First-principles data

* H-terminated Ge(110) (apart from the reaction site), band of the Ge-H stretch of GeH bonded to three Ge (one mode per cell) at the reacting site after the step GeH3* → GeH* + H2(g) (at two bonded surface atoms (Ge-GeH3 and Ge-H)), cell area 1.4 nm²: r2SCAN+rVV10 (remark: the product may have lower forms) harmonic wavenumber 2066 cm-1, anharmonic wavenumber (Morse estimate) 1984 cm-1, harmonic wavenumber with D in place of H 1471 cm-1
* gaseous Se(OH), name: hydroxoselenium: ωB97X-D3(BJ) harmonic wavenumber (mode 1 of 3 in ascending order) 741 cm-1, harmonic wavenumber (mode 2 of 3 in ascending order) 1112 cm-1, harmonic wavenumber (mode 3 of 3 in ascending order) 3840 cm-1
* bare Si(100), with buckled dimers (p(2×2)), band of the symmetric C-H stretch of CH3 bonded to N (the higher in wavenumber of 2 such; one mode per cell) at the reacting site after the step Hf(NEtMe)4 → Hf(NEtMe)3* + NEtMe*, 1.2 nm² cell: rev-vdW-DF2 (remark: the product may have lower forms) harmonic wavenumber 2901 cm-1
* β-phase Si3N4 (10-10) surface with areal densities of 4.5 NH2/nm² and 4.5 NH/nm², band of the N-H stretch of NH bonded to two Si (6 modes per cell), cell area 1.3 nm²: r2SCAN+rVV10 (remark: such values missed their lab check in r2SCAN+rVV10) harmonic wavenumber (intensity-weighted mean) 3523 cm-1, anharmonic wavenumber (Morse estimate) 3364 cm-1, harmonic wavenumber with D in place of H 2574 cm-1
* amorphous SiO2 slab terminated with 2.1 O-Si(CH3)3 and 2.1 OH per nm² of surface, band of the antisymmetric Si-O stretch of OH bonded to Si (mixed with the motion of the slab's own bonds; one mode per cell), cell area 1.5 nm²: rev-vdW-DF2 (remark: such values missed their lab check in r2SCAN+rVV10; one small patch, and a learned potential made the glass) harmonic wavenumber 1030 cm-1
* gaseous ReO2Br⁻, doublet, anion of: bromodioxorhenium: ωB97X-D3(BJ) harmonic wavenumber (mode 1 of 6 in ascending order) 132 cm-1, harmonic wavenumber (mode 2 of 6 in ascending order) 161 cm-1, harmonic wavenumber (mode 3 of 6 in ascending order) 222 cm-1, harmonic wavenumber (mode 4 of 6 in ascending order) 320 cm-1, harmonic wavenumber (mode 5 of 6 in ascending order) 940 cm-1, harmonic wavenumber (mode 6 of 6 in ascending order) 1033 cm-1
* InGaZnO4 (space group P2/m), Si on Ga's site next to a vacancy of Zn, Ga and Zn ordered in rows, charge -1, C1 symmetry, local vibrational mode: the 3rd highest of 4, mainly a stretch of O-Si: HSE06 at r2SCAN's lattice (remark: its lab check passed, but had no case like this) harmonic wavenumber 819 cm-1
* monoclinic hafnium oxide, C substitutional on O paired with a C substitutional on O, charge 0, at a 4-fold site of O and a 3-fold site of O, C1 symmetry, local vibrational mode: the only one, mainly a stretch of C-C: PBEsol at r2SCAN's lattice (remark: its lab check passed, but had no case like this) harmonic wavenumber 1317 cm-1
* gaseous NiO(OH)⁻, triplet, anion of: hydroxooxonickel: ωB97X-D3(BJ) harmonic wavenumber (mode 1 of 6 in ascending order) 166 cm-1, harmonic wavenumber (mode 2 of 6 in ascending order) 174 cm-1, harmonic wavenumber (mode 3 of 6 in ascending order) 564 cm-1, harmonic wavenumber (mode 4 of 6 in ascending order) 574 cm-1, harmonic wavenumber (mode 5 of 6 in ascending order) 898 cm-1, harmonic wavenumber (mode 6 of 6 in ascending order) 3906 cm-1
* bixbyite indium oxide (space group #206), W substitutional on In paired with a C substitutional on O, charge +3, C1 symmetry, local vibrational mode: the highest of 2 found about its light atoms, mainly a stretch of W-C: r2SCAN (remark: its lab check passed, but had no case like this) harmonic wavenumber 906 cm-1, harmonic wavenumber (¹³C in place of ¹²C at the defect's C) 877 cm-1, harmonic wavenumber (¹⁸O in place of ¹⁶O at an O 1.52 Å from the defect's C) 903 cm-1
* wurtzite GaN (space group P63mc), In on Ga's site next to interstitial H, charge -1, Cs symmetry, local vibrational mode: the 2nd highest of 3: r2SCAN harmonic wavenumber 1374 cm-1, harmonic wavenumber (72-site cell, one k-point) 1387 cm-1, harmonic wavenumber (D in place of the defect's H) 1001 cm-1
* gaseous CHF2⁻, singlet, anion of: difluoromethyl radical: ωB97X-D3(BJ) harmonic wavenumber (mode 1 of 6 in ascending order) 456 cm-1, harmonic wavenumber (mode 2 of 6 in ascending order) 728 cm-1, harmonic wavenumber (mode 3 of 6 in ascending order) 871 cm-1, harmonic wavenumber (mode 4 of 6 in ascending order) 1268 cm-1, harmonic wavenumber (mode 5 of 6 in ascending order) 1323 cm-1, harmonic wavenumber (mode 6 of 6 in ascending order) 2749 cm-1